clean NiSi(010) (Pnma setting, b the shortest axis), surface Ni atom (bonded to 5 Si, and to Si of the adsorbate; level with the adsorbate-free surface's top heavy atom) beside reacted Si2H6 (split into H4Si2 (on Ni) and 2 × H (on Si)), coverage 0.89 per nm²; r2SCAN on r2SCAN+rVV10 geometries (remark: the thin slab distorts; the surface is metastable, as it has a lower form; other products may be lower); Bader charge of Ni (ground state): -0.39 e; Bader charge of Ni (with the core hole, counting its charge): -0.04 e